DFT results

Formula  Symmetry  System  Method  Remark  Lowest ω_opt(Γ) (< 0 if imaginary) [cm⁻¹]
Ta₂NbW₂Mo₄  C2/m  -  PET-OMAD-S (machine-learned potential)  -  112.1
Ta₅Nb₄  Fmmm  -  PET-OMAD-S (machine-learned potential)  -  63.23
CdScSbS  R3m  -  DFT (PBEsol)  -  25.87
ScAg₂SbS₄  P2/m  -  PET-MAD-S 1.6+D3(BJ) (machine-learned potential)  -  34.24
NbIr2Al5  I4/mmm  -  MACE-MPA-0 (machine-learned potential)  -  93.14
AgIrCu₂Al₂  Fmm2  -  PET-OMat-S (machine-learned potential)  -  -80.38
CuGaClBr₃  P1  -  r2SCAN meta-GGA  -  40.06
Ce2LiCuO2S2  P21/m  -  SevenNet-l3i5 (machine-learned potential)  -  60.69
Ni₄Cu₃Zn  I4/mmm  -  MACE-MPA-0 (machine-learned potential)  -  87.25
CoPdTi₂  Pm  -  MACE-MPA-0 (machine-learned potential)  doubtful  96.89
SiNbO₄  I-4m2  -  SevenNet-l3i5 (machine-learned potential)  -  -113.7
C₁₀HgMn₂O₁₀  P-1  ε_biax = +4.5% in the (010) plane  rVV10  -  40.51
Cr4VSe8  P-3m1  -  SevenNet-l3i5 (machine-learned potential)  -  -89.05
Sc₂FeCo₃  R-3m  -  MACE-MPA-0 (machine-learned potential)  -  134.4
CdMg3Te4  Pmm2  -  MACE-MPA-0 (machine-learned potential)  -  34.33
MoWCoAl₆  P2  -  EAM (force field)  -  -46.02
C₁₄H₂₄N₂NiO₁₅P₄  C2/c  at 2 GPa  r2SCAN+rVV10  -  51.65
ScRu₂BP  Cmcm  -  r2SCAN meta-GGA  -  82.10
HgZnSSe  R3m  -1.5% biaxial strain in the (0001) plane  DFT-LDA  -  30.72
VFeGa  I4mm  -  DFT (PBEsol)  -  209.2
C18H10Cl2P2O4  P21/c  -  rVV10  -  32.03
orthorhombic HgO  -  -  r2SCAN+D3(BJ)  -  37.46
Cd₂Hg₂SSe₃  R3m  -  PET-MAD-S 1.6 (machine-learned potential)  -  18.89
C₇H₈O₂Te  P-1  -  rVV10  -  29.56
C₂H₂N₆O₄  P2₁/c  at 3 GPa  r2SCAN+D3(BJ)  -  49.68
NiTlS  C2/m  -  PET-OMat-S (machine-learned potential)  -  37.60
HfGeO₄  I4₁/amd  -  MACE-MPA-0 (machine-learned potential)  -  117.5
Zn₂Cd₃Hg₃Se₂Te₆  P1  -  MACE-MPA-0 (machine-learned potential)  -  20.74
Cs₂RbVOF₅  I4mm  -  PET-OMat-S (machine-learned potential)  -  19.56
Mg₂CaBN₃  P6₃/mmc  -  PET-OMAD-S (machine-learned potential)  -  30.27
PaAsSe  P4/nmm  -  MACE-MPA-0 (machine-learned potential)  -  59.83
C₄H₁₁NO₂  P2₁/c  at 4.5 GPa  rVV10  -  87.56